amorphous SiO2 surface with an OH density of 4.1 nm⁻², reaction O-[C4H12NSi]* + MoF6 → O-MoF5* + [C4H12NSi]F at a full inhibitor layer of bis(dimethylamino)dimethylsilane (bound by SiMe2(NMe2)2 + H* → SiC4H12N* + C2H7N; 2.1 per nm²), less one molecule per cell,, slab cell with a surface area of 1.45 nm²
functional: rev-vdW-DF2//r²SCAN+rVV10
remark: not checked against measurements; its electronic state is in doubt; one patch of a glass that a learned potential made; the reference layer relaxed to a lower form; the slab has a lower form
transition-state energy (relative to the separated reactants): 1.65 eV
activation barrier (from the adsorbed state): 2.06 eV